First-principles data

r2SCAN gives FeIrPdGa in F-43m a ΔH_f of -0.34 eV/atom.
MACE-MPA-0+D3(BJ) (machine-learned potential) gives MgZnGa4O8 in Amm2, orthorhombic a ΔH_f of -2.07 eV/atom.
OFR2 gives MgMnCu2N in P4/mmm, tetragonal (remark: not the ground state; doubtful: it includes the strain energy of another functional's geometry) a ΔH_f of -0.01 eV/atom.
PBEsol gives Pb2CdSnSe4 in R-3m, rhombohedral a ΔH_f of -0.50 eV/atom.